Calculated properties

Within r²SCAN+rVV10, a rearranged model of amorphous Al2O3 with OH termination in which bromine replaces 1.8 OH groups per square nanometer (simulation cell with a 1.11 nm² cross-section parallel to the surface) (remark: a rebuilt layer, which a real surface needn't reach; one patch of a glass that a learned potential made) is found to have a change in vacuum level on surface modification, aligned to the potential in the slab interior of 1.44 eV.
Within HSE06//r²SCAN+rVV10, (2×1)-reconstructed Ge(100) with OH/H-capped dimers (one of each per dimer, every OH on the same side of the row) after OH→F exchange of 1.6 per nm² (simulation cell with a 1.28 nm² cross-section parallel to the surface) (remark: r2SCAN+rVV10 missed its lab check on level shifts) is found to have a change in vacuum level on surface modification, aligned to the potential in the slab interior of 0.54 eV.